First-principles data

## HfZrWN₃ (P3m1, no. 156)
PBE results
DOS near E_F (about ±0.2 eV): 0.443 states/eV per atom

## SbTe₄ (P4/mcc, no. 124), ε_biax = -2.25% in the (001) plane
PBE results
remark: doubtful
DOS near E_F (about ±0.2 eV): 0.292 states/eV per atom
strain energy: 9.209 meV atom⁻¹

## tetragonal Fe₂As (P4/nmm, no. 129)
PBEsol results
DOS near E_F (about ±0.2 eV): 0.939 states/eV per atom
spin polarization near the Fermi level: -71.75 %
largest local spin magnetic moment μ_spin: 2.464 μ_B
observed: ordered moment 2.05 μB (Cu2Sb type, for Fe, M(II) site)

## Cr₂NbMoN₄ (P3m1, no. 156), +1.5% equibiaxial strain in (0001), other strain components zero
vdW-DF-C09 results
DOS near E_F (about ±0.2 eV): 0.506 states/eV per atom

## RuCoNiSi₆ (Imm2, no. 44)
PBEsol results
DOS near E_F (about ±0.2 eV): 0.374 states/eV per atom

## Ru₂PtNi (P2/m, no. 10), at 6 GPa
PBEsol results
DOS near E_F (about ±0.2 eV): 1.502 states/eV per atom
average Fermi velocity: 3.066 10⁵ m/s

## Pd₂Si (P6₃/mmc, no. 194), at 16 GPa
PBEsol results
DOS near E_F (about ±0.2 eV): 0.400 states/eV per atom

## Mg₂Sn₂As₃ (R3m, no. 160), ε_biax = -2% in the (101̄0) plane
PBE results
DOS near E_F (about ±0.2 eV): 0.317 states/eV per atom
strain energy: 4.739 meV atom⁻¹
direction-averaged in-plane stress σ_ip (positive for tension): -1.673 GPa

## CuCdPb2O4 (P4mm)
rev-vdW-DF2 results
DOS near E_F (about ±0.2 eV): 0.252 states/eV per atom

## Ga₂NP (P3̄m1, no. 164)
LDA results
DOS near E_F (about ±0.2 eV): 0.313 states/eV per atom
average Fermi velocity: 9.465 10⁵ m/s

## GaAs (Fm3̄m, no. 225), keeping the InAs lattice
LDA results
DOS near E_F (about ±0.2 eV): 0.668 states/eV per atom
average Fermi velocity: 8.739 10⁵ m/s

## IrNi₃Ge₂Si₂ (Pm, no. 6), ε_biax = +1.5% in the (100) plane
r2SCAN results
DOS near E_F (about ±0.2 eV): 0.276 states/eV per atom

## Ba2FeNbO6 (P4/mmm), -0.8% biaxial strain in the (110) plane
PBEsol results
DOS near E_F (about ±0.2 eV): 0.260 states/eV per atom
spin polarization near the Fermi level: -40.35 %
largest local spin magnetic moment μ_spin: 3.245 μ_B
strain energy: 1.553 meV atom⁻¹
direction-averaged in-plane stress σ_ip (positive for tension): -2.146 GPa

## Ag₂CuSn (Pmm2, no. 25), ε_[001] = +1%, uniaxial
TPSS results
DOS near E_F (about ±0.2 eV): 0.274 states/eV per atom

## B5N4P (R3m)
PBE results
DOS near E_F (about ±0.2 eV): 0.072 states/eV per atom

## CrB (Cmcm, no. 63)
vdW-DF-C09 results
DOS near E_F (about ±0.2 eV): 0.663 states/eV per atom
average Fermi velocity: 3.404 10⁵ m/s

## Re3Ga (Cmcm)
r2SCAN results
DOS near E_F (about ±0.2 eV): 0.528 states/eV per atom

## PtCdSi (F4̄3m, no. 216)
optB88-vdW results
DOS near E_F (about ±0.2 eV): 0.431 states/eV per atom
average Fermi velocity: 9.351 10⁵ m/s

## fcc Pd
PBE results
DOS near E_F (about ±0.2 eV): 2.230 states/eV per atom
average Fermi velocity: 2.753 10⁵ m/s
direction-averaged Drude plasma frequency: 7.037 eV
direction-averaged ρλ: 4.333 10⁻¹⁶ Ω m²
observed: plasma energy 6.5 eV (crystalline, Drude fit)

## HfMoC (P3m1, no. 156)
PBE results
DOS near E_F (about ±0.2 eV): 0.650 states/eV per atom
average Fermi velocity: 2.178 10⁵ m/s

## In₂SSe₂ (P6̄m2, no. 187)
PBE results
remark: doubtful
DOS near E_F (about ±0.2 eV): 0.085 states/eV per atom

## Co₃PdTe₄ (P2/m, no. 10), ε_biax = -2.4% in the (100) plane
PBE results
remark: doubtful
DOS near E_F (about ±0.2 eV): 0.931 states/eV per atom
strain energy: 12.77 meV atom⁻¹
direction-averaged in-plane stress σ_ip (positive for tension): -4.354 GPa

## MnFeNi6 (P4/mmm), +1.5% biaxial strain in the (100) plane
r2SCAN results
DOS near E_F (about ±0.2 eV): 0.481 states/eV per atom
spin polarization near the Fermi level: -35.18 %
largest local spin magnetic moment μ_spin: 3.619 μ_B

## Ti2CN (P4/mmm), at 6 GPa
PBE results
DOS near E_F (about ±0.2 eV): 0.302 states/eV per atom
average Fermi velocity: 6.183 10⁵ m/s